Within DFT-r2SCAN, In₅GaNAs₅ (space group Cm, No. 8) (at 4 GPa) is found to have a lattice parameter a of 20.99 Å, a lattice parameter b of 4.057 Å, a cell parameter along the c axis of 7.090 Å, a crystal density of 6.031 g/cm3, a nearest-neighbor distance averaged over all atoms of 2.385 Å and a smallest first-neighbour distance of indium of 2.202 Å.